Computed values

Within r2SCAN+rVV10, a surface Ir atom (bonded to H and 9 Ir, and to Si of the adsorbate; 0.1 Å above the adsorbate-free surface's top heavy atom; one of 2 alike) beside reacted SiH2Cl2 (split into Cl2Si (on Ir) and 2 × H (on Ir)) on Ir(111) (clean surface) (θ = 0.98 nm⁻²) (remark: other products may be lower) is found to have a bond length Ir-H of 1.69 Å, a shortest bond length Ir-Ir of 2.70 Å, a longest bond length Ir-Ir of 2.81 Å and a bond length Ir-Si (to the adsorbate) of 2.29 Å.